Formula  Symmetry  Method  Result
Ti3AsN2  P63/mmc, hexagonal  r²SCAN  lightness in the CIE L*a*b* color space 84; CIELAB red-green coordinate a* 3; b* coordinate in CIELAB colour space 3; metric chroma C*_ab 4
Ba2BiRuO6  Fm-3m  r2SCAN shifted to the HSE06 gap  static refractive index n(0) 2.65; high-frequency dielectric constant 7.03; real part of the complex refractive index at 589 nm 2.96; photon energy at which the direct absorption coefficient reaches 1 μm⁻¹ 1.66 eV; calculated onset–gap separation (E_onset − E_gap) 0.16 eV; photon energy at which the direct absorption coefficient reaches 10 μm⁻¹ 2.58 eV
TlCrGeTe3  P21/m, monoclinic  r2SCAN+rVV10  ⟨V_Bader⟩(Tl) 31.3 Å3; ⟨V_Bader⟩(Cr) 12.4 Å3; ⟨V_Bader⟩(Ge) 19.9 Å3; ⟨V_Bader⟩(Te) 37.2 Å3
BaLaPd2In4  Amm2, orthorhombic  r²SCAN  volume-normalised absorption cross-section of a small spherical particle in water over 400–700 nm 16 μm²/μm³; volume-normalised absorption cross-section of a small spherical particle in water over 700–1350 nm 6.0 μm²/μm³